DFT results

NiPd$_3$Cu$_2$Sn$_2$ (Pmmm, #47) / r2SCAN+rVV10 / density of states within about 0.4 eV of the Fermi energy 0.464 states/eV per atom / Pd$_2$CuSn–Ni$_2$CuSn mixing energy (Pmmm endmembers as reference) 12.80 meV atom⁻¹
Sr$_2$Au$_4$ZnGe$_3$ (P$\bar{4}$m2, #115), V$_\text{Au}^{0}$ center (site 3 of 3), 30 atoms per supercell / DFT-PBEsol / density of states within about 0.4 eV of the Fermi energy 0.409 states/eV per atom
Nb$_3$Si$_2$ (P4/mbm, #127) / optPBE-vdW / density of states within about 0.4 eV of the Fermi energy 0.598 states/eV per atom
TiMo5Pt2 (P-4m2), W substituting for Ti, 1 in 4 / OFR2 / density of states within about 0.4 eV of the Fermi energy 1.024 states/eV per atom
HfZr$_5$N$_6$ (P$\bar{6}$m2, #187), Pb$_\text{Zr}$ center (site 1 of 3), 1 out of 20 / SG4 / density of states within about 0.4 eV of the Fermi energy 0.273 states/eV per atom
PdNiZn$_5$ (P4/mmm, #123), Zn$_\text{i}^{0}$ center, 28 atoms per supercell / DFT-PBEsol / density of states within about 0.4 eV of the Fermi energy 0.334 states/eV per atom
ZrNiCuAl (P$\bar{3}$m1, #164) / BEEF-vdW / density of states within about 0.4 eV of the Fermi energy 0.573 states/eV per atom
Hf$_5$TaC$_2$ (P3m1, #156), N$_\text{C}$ center (next to 3 Hf and 3 Ta), with 5.56% nitrogen / DFT (r2SCAN) / density of states within about 0.4 eV of the Fermi energy 0.705 states/eV per atom